[PET-OMat-S (machine-learned potential)] MoFeIrSn (R3m): formation energy from the elements = 0.12 eV atom⁻¹
[r2SCAN] scandium disilicide (Cmcm): formation energy from the elements = -0.51 eV atom⁻¹